DFT results

According to LAK, C49 hafnium disilicide (Cmcm, orthorhombic) (remark: not checked against measurements) has a Fermi surface area summed over both spins of 14.1 Å⁻², a mean Fermi velocity of 7.31 ×10⁵ m/s and a density of states at the Fermi level of 0.213 states/(eV atom).